Calculated properties

1. Au1 Ga1 Mg2 Se4 [I4̄2m, no. 121]: PET-OMat-S (machine-learned potential) lowest optical phonon frequency at Γ (imaginary shown as negative) 13.63 cm-1
2. Cr1 Ru1 Ta6 [I4/mmm, no. 139]: HSE06 hybrid DFT (remark: doubtful: it includes the strain energy of another functional's geometry) enthalpy of formation -0.11 eV/atom